Computed values

formula & case & method & remark & result \\
\hline
the reaction cyclo[C(C(C)(CH2))CHCHC(CH2)CHCH]* → cyclo[C(C(C)(CH))CHCHC(CH2)CHCH]* + H* on Ru(0001) & - & optB88-vdW//rev-vdW-DF2 & not checked against measurements & reaction energy (each species adsorbed separately) 0.29 eV \\
dissociation of adsorbed CH3C(CH2)(CH3)N into adsorbed CH3C(CH2)CH3 and N on Mo(321) & - & optB88-vdW//rev-vdW-DF2 & not checked against measurements & reaction energy (each species adsorbed separately) -0.16 eV \\
amorphous SiO2 surface bearing 4.1 OH groups per nm² & reaction O-H* + WCl5 → O-WCl4* + HCl at a full inhibitor layer of bis(dimethylamino)dimethylsilane (bound by SiMe2(NMe2)2 + H* → SiC4H12N* + C2H7N; 2.1 per nm²), 1.45 nm² supercell & HSE06-D3(BJ)//r2SCAN+rVV10 & not checked against measurements; one patch of a glass that a learned potential made; the slab has a lower form & reaction energy (from the separated reactants to the adsorbed products) -0.13 eV; reaction energy (from the separated reactants to the separated products) 0.17 eV \\
amorphous Al2O3 surface bearing 7.2 OH groups per nm² & reaction OH* + MeSH → SMe* + H2O (MeSH = methanethiol), 1.11 nm² supercell & rev-vdW-DF2//r2SCAN+rVV10 & not checked against measurements; one patch of a glass that a learned potential made; the gaseous product is hardly bound there; the product isn't quite the equation's; the slab has a lower form & reaction energy (from the separated reactants to the adsorbed products) 0.41 eV \\